Task: estimate the r2SCAN+rVV10 result for NbSiTe [P4/nmm, no. 129].
Answer: elastic constant (C11) 197 GPa, elastic constant (C12) 42.1 GPa, elastic constant (C13) 24.5 GPa, elastic constant (C33) 57.6 GPa, elastic constant (C44) 13.0 GPa and elastic constant (C66) 96.1 GPa

Q: What does r2SCAN+rVV10 give for Dy6FeTe2 [P-62m]?
A: The elastic constant (C11) is 106 GPa, the elastic constant (C12) is 50.8 GPa, the elastic constant (C13) is 38.8 GPa, the elastic constant (C33) is 91.1 GPa and the elastic constant (C44) is 51.0 GPa.